Computed values

[SevenNet-l3i5 (machine-learned potential)] CdMn2ZnTe4 in R3m: formation energy per atom = -0.29 eV atom⁻¹
[DFT-r2SCAN] TaSiC2 in P3m1: formation energy per atom = -0.08 eV atom⁻¹
[PBEsol+D3] InAlPSb in P-4m2 (remark: doubtful: it includes the strain energy of another functional's geometry): formation energy per atom = -0.17 eV atom⁻¹
[PBE+D3(BJ)] MoReSe4 in P-6m2: formation energy per atom = -0.39 eV atom⁻¹
[DFT-r2SCAN] In3Te2S in P-3m1: formation energy per atom = -0.41 eV atom⁻¹
[PBE+U] Ba2GdB16C2 in P4/mmm: formation energy per atom = -0.27 eV atom⁻¹
[DFT (LDA)] BaSnZr2O6 in Pmm2: formation energy per atom = -3.25 eV atom⁻¹
[DFT-r2SCAN] HfO2 (hafnium oxide) in I4_1/amd: formation energy per atom = -3.53 eV atom⁻¹ [experimental value: HfO2 (phase not stated): formation enthalpy -273.6 kcal/mol, or -3.955 eV/atom (298.15 K, combustion calorimetry)]
[PET-OMat-S (machine-learned potential)] Cs4HfPbCl12 in R-3m: formation energy per atom = -1.89 eV atom⁻¹
[DFT-r2SCAN] Al3In2As3Sb2 in Cm (remark: doubtful: it includes the strain energy of another functional's geometry): formation energy per atom = -0.39 eV atom⁻¹
[DFT-r2SCAN] TiNbSi2 in R-3m (remark: doubtful: it includes the strain energy of another functional's geometry): formation energy per atom = -0.36 eV atom⁻¹
[MACE-MPA-0 (machine-learned potential)] SiO2 (silica) in P1: formation energy per atom = -2.94 eV atom⁻¹ [experimental value: SiO2 (α-quartz, P3121): formation enthalpy -217 kcal/mol]
[DFT-r2SCAN] HgSnGeO in R3m: formation energy per atom = -0.20 eV atom⁻¹
[DFT-PBEsol] Sr2NbZrO6 in P4/mmm: formation energy per atom = -3.15 eV atom⁻¹
[DFT-PBEsol] KHfPBr2 in P-6m2: formation energy per atom = -1.21 eV atom⁻¹
[DFT-PBE] HfTiVN3 in C2/c: formation energy per atom = -1.47 eV atom⁻¹
[revTPSS] PtNi6Al in P4/mmm (remark: doubtful: it includes the strain energy of another functional's geometry): formation energy per atom = -0.23 eV atom⁻¹
[DFT-r2SCAN] Pt2Sn3 in P6_3/mmc (remark: doubtful: it includes the strain energy of another functional's geometry): formation energy per atom = -0.51 eV atom⁻¹
[MACE-MPA-0 (machine-learned potential)] CdZn3Se2Te2 in Pm: formation energy per atom = -0.57 eV atom⁻¹
[DFT-PBE] BiSb (bismuth antimonide) in P6_3/mmc: formation energy per atom = 0.09 eV atom⁻¹
[PET-OMAD-S (machine-learned potential)] Hf5CN4 in R-3m: formation energy per atom = -1.79 eV atom⁻¹
[PBE+D3(BJ)] Mg3Zn4O7 in Cm, ordered Cm structure with 48% unlike-atom pairs (remark: doubtful: it includes the strain energy of another functional's geometry): formation energy per atom = -1.96 eV atom⁻¹
[DFT-PBE] TaNb3CP3 in R3m: formation energy per atom = -0.60 eV atom⁻¹
[PBE+U] ScV2F11 in I4/mcm: formation energy per atom = -3.27 eV atom⁻¹
[DFT (LDA)] Hf5TiN6 in C2/m (remark: doubtful: it includes the strain energy of another functional's geometry): formation energy per atom = -2.40 eV atom⁻¹
[PET-OMat-S (machine-learned potential)] RhCo3Ni4Al8 in P4/mmm: formation energy per atom = -0.67 eV atom⁻¹
[MACE-MPA-0 (machine-learned potential)] TiSnNbSe6 in Cm (remark: doubtful: it includes the strain energy of another functional's geometry): formation energy per atom = -0.71 eV atom⁻¹
[DFT-PBEsol] ScFeO3 in R3m: formation energy per atom = -2.10 eV atom⁻¹
[rev-vdW-DF2] CsCl-type TlI in Pm-3m: formation energy per atom = -0.86 eV atom⁻¹ [experimental value: TlI (Cmcm): formation enthalpy -31.1 kcal/mol (298 K)]
[PET-MAD-S 1.6+D3(BJ) (machine-learned potential)] Ag4I3Cl in Pm-3m: formation energy per atom = -0.46 eV atom⁻¹
[DFT (LDA)] Zr2InTe3 in P-3m1: formation energy per atom = -0.64 eV atom⁻¹
[DFT-PBEsol] Ti2PdZn in P4/mmm: formation energy per atom = -0.35 eV atom⁻¹